Simulation summary

[LAK on r2SCAN geometries] amorphous phase of In-Ga-Zn-O with 4:1:1 cation stoichiometry, In atom (bonded to 5 O; to 6 O without the defect; 2.71 Å from the defect) at an O vacancy (charge 0; the missing O was bonded to 4 In; nearest metals In at 1.9 Å, In at 2.2 Å, In at 2.3 Å, In at 2.7 Å and In at 3.9 Å) (remark: such values missed their lab check, which had only other elements; a learned potential made the glass): C_Q (e²qQ/h) of ¹¹⁵In = -179 MHz
[RPBE at r2SCAN's lattice] wurtzite GaN (P63mc), P on N's site next to interstitial N, charge +1, C1 symmetry, local vibrational mode: the 3rd highest of 6 found about its light atoms (remark: may lie within the host's longitudinal optical band): harm. freq. = 739 1/cm
[r2SCAN ΔSCF on r2SCAN+rVV10 geometries] hydroxylated monoclinic ZrO2(001), with 7.5 bridging OH per nm², N atom (in C12H29N3Ta; bonded to 2 C and Ta, and to Zr of the surface) of the adsorbed product of the step O-H* + Ta(NtBu)(NEt2)3 → O-Ta(NtBu)(NEt2)2* + HNEt2, coverage 0.93 per nm² (remark: not checked against measurements; the product may have lower forms): N 1s CLS vs. N bonded to 2 C and Ta in the free Ta(NtBu)(NEt2)3 molecule = -0.30 eV, initial-state part of the N 1s shift (relative to N bonded to 2 C and Ta in gaseous Ta(NtBu)(NEt2)3) = 0.69 eV, final-state (screening) part of the N 1s shift (relative to N bonded to 2 C and Ta in gaseous Ta(NtBu)(NEt2)3) = -0.99 eV
[PBEsol on r2SCAN geometries] an extra Ni atom in amorphous As2Se3, mean over cells' lowest sites (remark: not checked against measurements; a learned potential made the glass; the guest binds to a flaw of the glass in some cells): double donor level (+2/+1) above Ev = 0.03 eV, donor level (+1/0) above Ev = 0.17 eV, acceptor level (0/−1) above Ev = 0.98 eV
[r2SCAN] Ar impurity at the Σ9 (114)[1-10] symmetric tilt grain boundary in body-centered cubic Mo, replacing Mo at the most compressed boundary site, coverage of one solute atom per 0.84 nm² (remark: this method missed its lab check; the solute relaxes over 1 Å off that site): ΔE_seg (bulk Mo substitutional reference, negative = exothermic segregation) = -1.43 eV
[PBEsol on HSE06 geometries] SiO2 on Si3N4, Si dangling bond (backed by three N) with Al in place of the Si (charge +2; 1.4 Å into the amorphous Si3N4 from the interface; nearest its centre are Al at 0.0 Å, N at 1.8 Å and N at 1.9 Å) in a stack (remark: atoms' shifts narrowly missed their lab check; one small model of the interface; atoms move off their sites): defect-induced initial-state ΔEB(O 1s) for one atom at a distance of 3.4 Å from the defect center = 1.10 eV, defect-induced initial-state ΔEB(Si 2p) for one atom at a distance of 3.5 Å from the defect center = 1.65 eV
[HSE06 on r2SCAN geometries] amorphous ternary oxide containing gallium and zinc in a mole ratio of 1 to 1, Ga atom (bonded to 4 O; 3.09 Å from the defect) at an O vacancy (charge 0; the missing O was bonded to 1 Ga and 2 Zn; nearest metals Zn at 1.4 Å, Ga at 1.7 Å, Zn at 1.9 Å, Ga at 3.1 Å and Ga at 3.4 Å) (remark: such values missed their lab check; a learned potential made the glass): C_Q (e²qQ/h) of ⁷¹Ga = 11.4 MHz
[PBE0-D3(BJ)/SMD//B3LYP-D4 with 12 explicit outer waters] aqueous equilibrium [Ag(SO4)(H2O)3]⁻ ⇌ [Ag(SO4)(OH)]²⁻ + 2 H2O + H⁺, ligand, in any protonation state: sulfate (remark: the same calculation in ωB97M-V/SMD missed its lab check; the method's mean absolute error on like measurements is 2.2 log units): pK_a at 25 °C = 8.0
[PBEsol on r2SCAN geometries] trigonal Ni2Al3 (P-3m1), vacancy-mediated Ge diffusion, substituting for Al, as a complex with a vacant Al site (remark: the same calculation in r2SCAN missed its lab check; an upper bound): activation energy of diffusion at a fixed vacancy concentration = 0.52 eV
[r2SCAN] amorphous In-Zn oxide (In:Zn = 1:1), O atom (bonded to 1 In and 2 Zn; 3.25 Å from the defect) at interstitial H (charge -1; as a hydroxyl; nearest metals Zn at 2.5 Å, Zn at 2.5 Å, In at 2.6 Å, In at 2.9 Å and In at 3.1 Å) (remark: not checked against measurements; a learned potential made the glass; it may ionize in a larger cell; metals trap two of the electrons, and in HSE06 such forms are almost never as stable as charge +1; includes a lasting rearrangement of the glass; without the cell's charged background, about 0.2 eV higher per unit of positive charge; with the core hole its sign may differ): O 1s BE shift (initial state only) vs. mean O BE of the defect-free film = 0.11 eV, defect-induced initial-state shift in the O 1s binding energy of the same atom = 0.10 eV
[r2SCAN molecular dynamics] clean monoclinic HfO2(-111) surface, one impact of a neutral 50 eV Xe atom, normal incidence, impact parameters 0.80 Å to O (1.2 Å deep) and 1.59 Å to Hf (1.2 Å deep), slab at 0 K, depth measured from the topmost host atom, positive inward (remark: one trajectory, not a mean): projectile's kinetic energy 1.3 fs into the simulation = 50.05 eV, projectile's kinetic energy 8.9 fs into the simulation = 50.08 eV, projectile's kinetic energy 16.5 fs into the simulation = 49.95 eV, projectile's kinetic energy 24.1 fs into the simulation = 48.88 eV, projectile's kinetic energy 31.8 fs into the simulation = 44.02 eV, projectile's kinetic energy 40.4 fs into the simulation = 30.31 eV
[RPBE//r2SCAN+rVV10] uncovered GaAs(110) surface, reaction H2 → H* + H* (dissociative adsorption), slab model with a 1.35 nm² lateral cell (remark: not checked against measurements): adsorption energy before reaction (negative if bound) = 0.07 eV, energy of the product relative to the separated reactants = 0.70 eV, reaction energy at the most stable site found, from separated reactants to product = 0.18 eV
[RPBE on r2SCAN+rVV10 geometries] a shorted capacitor of wurtzite Al0.67Sc0.33N (0001) between Ti-ended TiN(111) electrodes, 8 cation planes thick, ordered alloy with zigzag chains of the rarer cation, rock-salt TiN strained to fit the film, abrupt single-domain model, with Nb in place of the metal of the electrode's first plane at its top interface (remark: not checked against measurements; the electrode is strained by up to 5.6%): difference in electron barrier height averaged over both contacts (upward minus downward polarisation) = -0.06 eV, Eup − E_down per unit area = -0.31 J/m²
[r2SCAN+rVV10] α-In2Se3-type monolayer of AlGaSSe2 with Se-Al-S-Ga-Se stacking from the bottom, polar form taken as the one with the 4-coordinated metal below, here a different polar stacking, AbBaC, on its own optimized lattice (remark: not checked against measurements; the polar form has no barrier to reversal): total energy minus that of the polar structure = 1.84 meV per 5-atom cell
[B2GP-PLYP-D3(BJ)//ωB97X-D3(BJ)] gas-phase ion-pair formation e⁻ + AsCl2(hmds) → AsCl(hmds)⁺ + Cl⁻ + e⁻, hmds: bis(trimethylsilyl)amido (remark: not checked against measurements): thermochemical threshold Eth(0 K) = 6.33 eV
[r2SCAN+rVV10] bare W(110), band of the symmetric W-O stretch of O bonded to C and two W (one mode per cell) at the reacting site after the step Ru(dmbd)(CO)3 → Ru(dmbd)(CO)2* + CO* (dmbd = 2,3-dimethylbutadiene), 1.1 nm² cell (remark: not checked against measurements; the product may have lower forms): infrared intensity per cell for polarization perpendicular to the surface = 1.8 km/mol
[HSE06] beta-Ga2O3 (C2/m), Ca on Ga's site next to Ge on Ga's site, charge +1, spin 1/2, on the Ga site with 4 O at a mean 1.84 Å and the Ga site with 6 O at a mean 2.00 Å, about C1 symmetry, nucleus: O with 3 Ga at 1.84 to 1.96 Å, 2.81 Å from the atom with the most spin: integrated p spin density inside the atomic PAW sphere = 0.049 electrons
[HSE06-D3(BJ) on r2SCAN+rVV10 geometries] one Si atom on free-standing graphene with a divacancy rebuilt as three pentagons and three heptagons (remark: barely checked against measurements): binding energy at the most stable site (relative to the free atom, positive if bound) = 3.40 eV, ΔE_trap at the deepest site (relative to a pristine-sheet adatom, negative if trapped) = -2.86 eV
[r2SCAN+rVV10//rev-vdW-DF2] solid Y(C11H21Si2)3 (C11H21Si2 has SMILES C[Si](C)(C)c1cc[c-]([Si](C)(C)C)c1), crystal of discrete molecules packed in P21/c, 4 f.u. in the primitive cell (remark: the same calculation in rev-vdW-DF2 missed its lab check on differences between like compounds): vibrationless sublimation energy Δ_subE at 0 K = 178.0 kJ/mol, sublimation enthalpy at 298 K from the static energy with a −2RT correction = 173.1 kJ/mol
[r2SCAN] amorphous phase of In-Ga-Zn-O with 2:3:1 cation stoichiometry, In atom (bonded to 5 O; 3.21 Å from the defect) at interstitial H (charge -1; as a hydroxyl; nearest metals Ga at 2.3 Å, Ga at 2.3 Å, Ga at 2.7 Å, In at 2.8 Å and In at 2.9 Å) (remark: not checked against measurements; a learned potential made the glass; metals trap two of the electrons, and in HSE06 such forms are almost never as stable as charge +1; without the cell's charged background, about 0.2 eV higher per unit of positive charge; with the core hole its sign may differ): In 1s BE shift (initial state only) vs. mean In BE of the defect-free film = 0.31 eV, defect-induced initial-state shift in the In 1s binding energy of the same atom = 0.12 eV
[ωB97M(2) with measured sublimation enthalpies and rev-vdW-DF2's formation energy of the solid] gas-to-solid reaction forming one MoSi2(s) from MoI4(g) and 2 SiH4(g), with 4 H2(g) and 2 I2(g) as by-products (remark: the same calculation in ωB97M-V missed its lab check): heat of reaction at 298 K (ΔH) = -1.04 eV
[DD-PBE0 on HSE06 geometries] wurtzite aluminum nitride, vacancy–Zn defect pair (V_{N}–Zn_{Al}), charge +1, spin 1/2, about Cs symmetry, nucleus: Al with 4 N at 1.87 to 1.92 Å, 2.99 Å from the atom with the most spin, mean of 2 alike (remark: the sign means little, as η is near 1): ²⁷Al quadrupolar coupling constant = -3.17 MHz
[PW6B95-D3(BJ)//ωB97X-D3(BJ) (ωB97X-V for some structures)] reactant complex of the gas-phase ligand exchange NiH(tmeda)Cl + BH3 → NiH2(tmeda) + BH2Cl, triplet; tmeda: tetramethylethylenediamine (remark: not checked against measurements; a ground state's spin is unsure): relative enthalpy ΔH at 298 K (isolated reactants taken as zero) = -195.0 kJ/mol
[rev-vdW-DF2] reaction Ru(PF3)5(g) + 15/2 CH3OH(g) → Ru(s) + 15/2 CO(g) + 5 PH3(g) + 15 HF(g) (remark: this method missed its lab check, putting depositions too far uphill): ΔG_rxn (400 °C, each gas at 1 bar) = -0.04 eV
[LAK on r2SCAN geometries] amorphous ternary oxide containing gallium and zinc in a mole ratio of 5 to 1, Ga atom (bonded to 5 O; 3.51 Å from the defect) at an O vacancy holding one H (charge +1; as H on metal; the missing O was bonded to 3 Ga; nearest metals Ga at 1.9 Å, Ga at 2.0 Å, Ga at 2.3 Å, Ga at 3.4 Å and Ga at 3.4 Å) (remark: such values missed their lab check; a learned potential made the glass): C_Q (e²qQ/h) of ⁷¹Ga = 18.8 MHz
[LDA] perovskite BaTiO3/BaSnO3 (111) superlattice, 1 and 1 cation planes in turn, stress-free, space group Fm-3m, pseudocubic axes a ≤ b ≤ c, single domain at 0 K and fixed strain (remark: the same calculation in r2SCAN+rVV10 missed its lab check): isotropic average of the static dielectric tensor = 29.0, static permittivity ε⊥ perpendicular to the layers = 29.0, static k-value in the a direction = 29.0, static permittivity εb = 29.0, static relative permittivity along the c axis = 29.0
[rev-vdW-DF2 on r2SCAN+rVV10 geometries] amorphous MgSiO3, one Ne atom, at one cell's lowest site, centred 2.62 Å from the nearest atom of the undisturbed glass, closest contact Ne to O 2.71 Å (remark: not checked against measurements; a learned potential made the glass): energy of solution from the gas phase (negative if energetically favourable) = 0.11 eV
[r2SCAN on HSE06 geometries] α-aluminum oxide (R-3c), Cu–N defect pair (Cu_{i}–N_{O}), charge +3, spin 3/2, about C1 symmetry, nucleus: Al with 5 O at 1.78 to 2.03 Å, 1 N at 1.99 Å and 1 Cu at 2.28 Å, 1.99 Å from the atom with the most spin: ²⁷Al quadrupolar coupling constant = -5.23 MHz, net spin within the atom's Voronoi cell = -0.004 electrons
[LC-ωPBE-D3(BJ)/SMD//B3LYP-D4] cleavage of the Ge–Si bond by aqueous NH2O⁻ in the GeH(SiH3)2-SiH3 cluster model of SiGe, 3 additional explicit water molecules, 1 M etchant, direct pathway without adduct formation (remark: this method missed its lab check): ΔG of the reactant complex vs. separated reactants (25 °C) = 31.2 kJ/mol, G_rel of the intermediate after bond scission and attachment of a new group to the center (25 °C, reference: separated reactants) = 131.9 kJ/mol, G_rel of the second TS (H transfer and Ge–O bond formation, 25 °C, zero at the isolated reactants) = 147.6 kJ/mol, ΔG(separated reactants → product complex) at 25 °C = 50.0 kJ/mol
[HSE06] near-interface Si dangling bond (three N neighbours) with an extra Cl, Si3N4 on polar-face Al0.25Ga0.75N, Si3N4/Al0.25Ga0.75N interface #2 (N-polar, (000-1)), 5.1 Å on the amorphous Si3N4 side (remark: one site in one model; shallow levels aren't counted; a lower structure may be missing): stable charge from the valence band maximum to the conduction band minimum of Al0.25Ga0.75N = 0.00 e
[HSE06] N_O near the a-Al2O3/a-InGaZnO4 interface, 2.5 angstroms inside the InGaZnO4 (amorphous) from interface 1 (remark: one site in one model; the glass itself may hold the carrier; includes a wider rearrangement of the stack; this method missed its lab check): +5/-1 CTL referenced to the VBM of amorphous InGaZnO4 = 2.14 eV
[harmonic transition-state theory on rev-vdW-DF2] reaction Rh(cod)(Cp)* → Rh(cod)* + (Cp)* on Rh(211) precovered with 7.3 CO per nm², 1.78 nm² cell, cod: 1,5-cyclooctadiene (remark: this method missed its lab check on clean surfaces' barriers; an adsorbate's ring lies on the surface, and has nearly left its metal; may be too fast, as any rise to the separated fragments isn't counted): log₁₀ of the forward rate constant kf (s⁻¹) at 200 °C = 10.5, log₁₀ of the forward rate constant kf (s⁻¹) at 300 °C = 10.8, log₁₀ of the forward rate constant kf (s⁻¹) at 400 °C = 11.0